Relaxed structures from a DFT study of Al substituting for Ni at the coincidence interface of Si-terminated NiSi2(111) with N-terminated TiN(111)

They can include metastable forms and reference structures, such as a clean host or a free molecule. Learned potentials proposed many of the starting structures, and made any amorphous part.

A slab (AlN48Ni35Si72Ti36), relaxed in r2SCAN with the first 45 atoms held:
192
Lattice="9.52 3.2978 0 -7.616 6.5957 0 0 0 37.05" pbc="T T F"
Ti 0.306 1.656 12.431
Ti 2.287 3.661 12.417
Ti -0.454 4.377 12.404
Ti -3.348 4.911 12.533
Ti 3.202 8.759 12.548
Ti -2.504 2.222 12.554
Ti 5.094 3.204 12.62
Ti 4.212 5.913 12.556
Ti 1.45 6.527 12.563
Ti -1.447 7.036 12.591
Ti -4.405 7.54 12.559
Ti 0.417 9.352 12.62
N 1.895 2.041 13.598
N -0.888 2.814 13.59
N 1.159 4.834 13.589
N 6.697 3.858 13.659
N -1.688 5.34 13.724
N 0.177 7.631 13.656
N -2.803 8.081 13.655
N 0.099 0.089 13.759
N -3.789 3.319 13.809
N 3.753 4.257 13.755
N -4.71 5.871 13.808
N 3.059 7.093 13.819
Si -4.98 4.329 14.694
Si 1.004 1.163 14.906
Si -1.187 4.036 14.895
Si 2.369 4.491 14.895
Si 6.536 4.207 15.338
Si 0.58 7.601 15.334
Si -3.011 7.752 15.336
Ni -3.132 3.182 15.876
Ni -4.908 6.486 15.88
Ni 2.627 6.594 15.879
Ni 0.74 3.223 16.095
Ni 8.427 3.162 16.114
Ni 4.562 3.312 16.117
Ni -1.251 6.493 16.138
Si -1.142 2.089 16.631
Si 2.664 2.154 16.641
Si 0.696 5.419 16.644
Si -3.08 5.336 16.718
Si 4.481 5.473 16.72
Si -1.163 8.72 16.693
Si 2.723 8.744 16.725
Al -1.182 8.726 5.476
N 2.013 2.127 6.492
N -0.878 2.661 6.491
N 6.726 3.666 6.459
N 3.899 4.328 6.505
N 1.031 4.898 6.491
N -1.819 5.432 6.501
N -4.657 5.98 6.505
N -7.532 6.522 6.505
N 5.792 6.509 6.505
N 2.931 7.089 6.507
N 0.002 7.705 6.458
N -2.659 8.211 6.458
Ti -1.172 1.026 7.33
Ti 3.576 2.691 7.329
Ti 0.721 3.229 7.31
Ti -2.135 3.769 7.344
Ti -4.99 4.329 7.342
Ti 5.478 4.88 7.334
Ti 2.618 5.433 7.348
Ti -0.239 5.971 7.325
Ti -3.087 6.524 7.33
Ti -5.935 7.081 7.348
Ti 1.677 8.178 7.334
Ti -1.182 8.727 7.885
N 0.392 1.575 8.802
N 2.318 3.77 8.803
N -0.545 4.339 8.799
N -3.404 4.88 8.839
N -6.265 5.428 8.844
N 7.046 5.415 8.826
N 4.213 5.973 8.844
N 1.356 6.55 8.827
N -4.336 7.614 8.826
N 5.149 3.227 8.883
N -1.49 7.067 8.879
N 0.409 9.291 8.883
Ti 1.982 2.115 9.984
Ti -0.872 2.693 9.979
Ti -3.734 3.241 10.031
Ti 3.905 4.322 10.027
Ti 1.055 4.881 9.979
Ti -1.817 5.444 10.016
Ti -4.676 5.964 10.034
Ti 2.958 7.084 10.039
Ti 1.98 9.82 10.028
Ti 6.733 3.82 10.144
Ti 0.134 7.625 10.139
Ti -2.798 8.143 10.138
N 0.719 3.229 11.172
N -2.141 3.794 11.236
N 2.64 5.424 11.246
N -5.955 7.066 11.247
N 3.578 2.631 11.28
N -4.992 4.329 11.289
N 8.295 4.355 11.282
N 5.454 4.88 11.314
N -0.186 6.005 11.272
N -3.076 6.507 11.304
N 1.686 8.199 11.314
N -1.183 8.73 11.367
Si -3.105 3.205 18.187
Si -4.942 6.487 18.188
Si 2.651 6.561 18.189
Si 0.743 3.214 18.308
Si 8.411 3.226 18.323
Si 4.515 3.268 18.325
Si -1.188 6.47 18.339
Ni -1.201 2.134 19.04
Ni 2.653 2.068 19.041
Ni 0.775 5.443 19.029
Ni -1.168 8.722 19.021
Ni -3.091 5.374 19.09
Ni 4.52 5.462 19.089
Ni 2.686 8.725 19.104
Si 0.728 1.037 19.822
Si -1.148 4.323 19.797
Si 2.639 4.297 19.788
Si 6.433 4.331 19.802
Si -3.062 7.593 19.81
Si 0.75 7.627 19.799
Si -4.974 4.323 19.874
Si -1.174 2.131 21.378
Si 2.651 2.09 21.375
Si -3.084 5.402 21.398
Si 0.753 5.415 21.355
Si 4.546 5.438 21.394
Si -1.164 8.724 21.366
Si 2.65 8.726 21.413
Ni -1.146 4.335 22.117
Ni 2.647 4.282 22.104
Ni 6.449 4.329 22.129
Ni -3.048 7.603 22.141
Ni 0.725 7.611 22.12
Ni 0.721 1.044 22.172
Ni -4.979 4.326 22.212
Si -3.037 3.222 22.923
Si 4.574 3.22 22.909
Si 8.34 3.221 22.921
Si 2.624 6.49 22.879
Si -4.988 6.551 22.939
Si 0.726 3.233 22.96
Si -1.161 6.495 22.958
Si -4.98 4.35 24.515
Si -1.159 4.277 24.522
Si 2.662 4.288 24.45
Si 6.538 4.364 24.542
Si -3.053 7.619 24.484
Si 0.717 7.567 24.456
Si 0.634 1.094 24.612
Ni 2.617 6.467 25.145
Ni 8.332 3.116 25.183
Ni 4.6 3.214 25.186
Ni -3.08 3.268 25.186
Ni -4.97 6.588 25.227
Ni 0.77 3.304 25.264
Ni -1.178 6.503 25.271
Si 4.557 5.431 25.909
Si 2.657 8.677 25.872
Si 2.658 2.178 25.997
Si -3.094 5.431 26.038
Si 0.71 5.438 26.145
Si -1.171 8.707 26.06
Ni -1.142 1.999 26.518
Si -2.976 3.192 27.515
Si 4.542 3.245 27.541
Si 8.398 3.153 27.53
Si 0.603 3.156 27.625
Si 2.46 6.333 27.582
Si -5.029 6.57 27.614
Si -1.102 6.539 27.66
Ni 4.577 5.481 28.108
Ni 2.676 8.484 28.063
Ni 2.636 2.285 28.265
Ni -3.06 5.416 28.307
Ni -1.2 8.749 28.381
Ni 0.639 0.944 28.734
Si -1.307 1.997 28.974
Si -1.068 4.388 28.966
Si 2.71 4.437 29.091
Si -3.12 7.63 29.116
Si 0.774 7.742 29.142
Si -4.95 4.297 29.227
Si 6.111 4.246 29.37
Si 2.329 1.131 30.276
Si 2.732 8.941 30.358
Si 4.388 5.451 30.534

A slab (N48Ni36Si72Ti36), relaxed in r2SCAN with the first 45 atoms held:
192
Lattice="9.52 3.2978 0 -7.616 6.5957 0 0 0 37.05" pbc="T T F"
Ti 0.306 1.656 12.431
Ti 2.287 3.661 12.417
Ti -0.454 4.377 12.404
Ti -3.348 4.911 12.533
Ti 3.202 8.759 12.548
Ti -2.504 2.222 12.554
Ti 5.094 3.204 12.62
Ti 4.212 5.913 12.556
Ti 1.45 6.527 12.563
Ti -1.447 7.036 12.591
Ti -4.405 7.54 12.559
Ti 0.417 9.352 12.62
N 1.895 2.041 13.598
N -0.888 2.814 13.59
N 1.159 4.834 13.589
N 6.697 3.858 13.659
N -1.688 5.34 13.724
N 0.177 7.631 13.656
N -2.803 8.081 13.655
N 0.099 0.089 13.759
N -3.789 3.319 13.809
N 3.753 4.257 13.755
N -4.71 5.871 13.808
N 3.059 7.093 13.819
Si -4.98 4.329 14.694
Si 1.004 1.163 14.906
Si -1.187 4.036 14.895
Si 2.369 4.491 14.895
Si 6.536 4.207 15.338
Si 0.58 7.601 15.334
Si -3.011 7.752 15.336
Ni -3.132 3.182 15.876
Ni -4.908 6.486 15.88
Ni 2.627 6.594 15.879
Ni 0.74 3.223 16.095
Ni 8.427 3.162 16.114
Ni 4.562 3.312 16.117
Ni -1.251 6.493 16.138
Si -1.142 2.089 16.631
Si 2.664 2.154 16.641
Si 0.696 5.419 16.644
Si -3.08 5.336 16.718
Si 4.481 5.473 16.72
Si -1.163 8.72 16.693
Si 2.723 8.744 16.725
N 1.996 2.125 6.501
N -0.874 2.677 6.5
N -3.728 3.229 6.519
N 6.744 3.775 6.528
N 3.9 4.328 6.516
N 1.041 4.887 6.5
N -1.82 5.434 6.512
N -4.672 5.974 6.519
N 2.944 7.083 6.52
N 0.085 7.636 6.527
N -2.762 8.176 6.526
N 1.986 9.822 6.516
Ti -1.184 1.029 7.331
Ti 3.579 2.682 7.33
Ti 0.72 3.231 7.298
Ti -2.134 3.782 7.319
Ti -4.991 4.33 7.335
Ti 5.485 4.878 7.343
Ti 2.627 5.427 7.323
Ti -0.233 5.98 7.326
Ti -3.09 6.533 7.337
Ti -5.946 7.078 7.323
Ti 1.67 8.173 7.343
Ti -1.183 8.726 7.362
N 0.393 1.575 8.839
N 2.318 3.772 8.839
N -0.547 4.34 8.835
N 5.162 3.219 8.886
N -3.403 4.881 8.879
N -6.265 5.43 8.884
N 7.048 5.429 8.867
N 4.211 5.973 8.883
N 1.366 6.543 8.866
N -1.489 7.083 8.881
N -4.349 7.61 8.866
N 0.394 9.285 8.886
Ti 1.992 2.111 9.978
Ti -0.881 2.685 9.973
Ti 3.898 4.327 10.013
Ti 1.054 4.89 9.973
Ti -1.818 5.434 9.998
Ti -4.673 5.966 10.036
Ti -7.534 6.525 10.014
Ti 5.785 6.53 10.035
Ti 2.951 7.086 10.043
Ti 6.732 3.783 10.067
Ti 0.102 7.642 10.062
Ti -2.767 8.16 10.06
N 0.719 3.228 11.178
N -2.138 3.797 11.239
N 2.64 5.42 11.249
N -5.958 7.066 11.249
N 3.586 2.629 11.268
N -4.992 4.328 11.297
N 8.29 4.347 11.269
N 5.462 4.866 11.301
N -0.192 6.013 11.258
N -3.068 6.52 11.29
N 1.67 8.198 11.3
N -1.183 8.73 11.346
Si -3.105 3.208 18.187
Si -4.944 6.486 18.189
Si 2.65 6.559 18.19
Si 0.741 3.217 18.309
Si 8.41 3.228 18.323
Si 4.514 3.269 18.324
Si -1.187 6.472 18.339
Ni -1.202 2.137 19.039
Ni 2.651 2.069 19.037
Ni 0.773 5.445 19.036
Ni -1.169 8.725 19.021
Ni -3.09 5.377 19.089
Ni 4.521 5.462 19.089
Ni 2.683 8.723 19.101
Si 0.727 1.035 19.815
Si -1.15 4.325 19.802
Si 2.639 4.298 19.786
Si 6.432 4.333 19.804
Si -3.064 7.595 19.809
Si 0.747 7.63 19.802
Si -4.974 4.325 19.869
Si -1.176 2.132 21.378
Si 2.646 2.092 21.372
Si -3.081 5.406 21.398
Si 0.751 5.418 21.364
Si 4.547 5.441 21.394
Si -1.168 8.727 21.367
Si 2.646 8.723 21.409
Ni -1.147 4.335 22.126
Ni 2.649 4.283 22.101
Ni 6.448 4.331 22.131
Ni -3.054 7.607 22.137
Ni 0.717 7.617 22.127
Ni 0.718 1.035 22.157
Ni -4.977 4.332 22.201
Si -3.042 3.225 22.929
Si 0.728 3.224 22.945
Si 4.574 3.22 22.913
Si 8.338 3.227 22.929
Si 2.624 6.495 22.868
Si -4.991 6.553 22.939
Si -1.17 6.498 22.96
Si 2.661 4.286 24.448
Si -1.156 4.27 24.544
Si -4.982 4.351 24.503
Si 6.532 4.367 24.543
Si -3.059 7.623 24.482
Si 0.706 7.582 24.465
Si 0.639 1.082 24.592
Ni 2.613 6.471 25.128
Ni 8.328 3.132 25.2
Ni 4.595 3.217 25.197
Ni -3.088 3.269 25.195
Ni 0.779 3.276 25.235
Ni -4.975 6.583 25.227
Ni -1.192 6.505 25.273
Si 4.549 5.43 25.918
Si 2.649 8.68 25.884
Si 2.661 2.175 26.017
Si -3.106 5.428 26.061
Si 0.722 5.428 26.059
Si -1.169 8.709 26.076
Ni -1.131 2.053 26.546
Si -2.995 3.201 27.522
Si 2.591 6.448 27.493
Si 0.66 3.17 27.606
Si 8.389 3.194 27.558
Si 4.55 3.261 27.557
Si -5.025 6.603 27.62
Si -1.203 6.567 27.649
Ni 4.554 5.487 28.121
Ni 2.664 8.566 28.071
Ni 2.682 2.272 28.283
Ni -3.124 5.42 28.343
Ni 0.687 5.417 28.363
Ni -1.191 8.771 28.394
Ni 0.642 1.006 28.757
Si -1.279 2.083 28.993
Si 2.674 4.448 29.137
Si 0.78 7.676 29.127
Si -1.222 4.454 29.152
Si -3.106 7.629 29.16
Si 4.509 7.607 29.253
Si 6.145 4.297 29.355
Si 2.309 1.236 30.332
Si 2.647 8.98 30.34
Si 4.381 5.45 30.538
